Simulation summary

FeAl₂N₃ (space group I4̄m2) was studied in r2SCAN, Reuss's bound at 300 K, where its bulk modulus (Reuss bound) at room temperature calculated with r²SCAN equals 193.0 GPa. YCu (space group Pm3̄m) was studied in r2SCAN+rVV10, where its volume per atom equals 20 Å^3/atom. GeMoN₄ (space group R3m) was studied in r2SCAN, without spin-orbit coupling, averaged at 300 K, over all directions, where its average hole effective mass equals 0.59 m_e. CaNiBN (space group P4/nmm) was studied in r2SCAN, where its minimum over directions of the r2SCAN phonon-limited resistivity ρ at room temperature equals 32.78 uOhm cm, its maximum-to-minimum directional resistivity ratio from the r²SCAN functional equals 13.95, its electrical resistivity due to phonon scattering at 77 K, calculated with Ziman's formula and the r2SCAN functional equals 3.37 uOhm cm, its r2SCAN relative temperature coefficient of the electron-phonon resistivity, d(ln ρ)/dT, at room temperature equals 0.467 % per K, its Drude relaxation time at room temperature (r2SCAN) equals 17.8 fs and its r2SCAN plasma frequency equals 2.41 eV. Fe₂TiO₅ (space group C2/c) was studied in r2SCAN+U, where its ρ equals 4.74 g/cc and its E_hull (compound itself excluded from the hull) equals 32 meV atom⁻¹. Experiment gives Fe2TiO5 (C2/c) a density of 4.81 g/cm³ (monoclinic, V3O5 type, single crystal, directly measured density, not X-ray). La₂Y₂O₅ (space group R3̄m) was studied in r2SCAN, where its ρ equals 6.51 g/cc, its E_hull (compound itself excluded from the hull) equals 60 meV atom⁻¹, its E_coh equals 6.82 eV/atom and its density of states at the Fermi energy equals 0.16 per eV per atom. Within r2SCAN, the (0001) surface of V6ReFe3 (space group R-3m) is found to have a specific surface energy of 2.7 J/m2. Within HSE06, LaZnAlP₂O (space group R3m) is found to have a theoretical band-gap energy of 2.2 eV.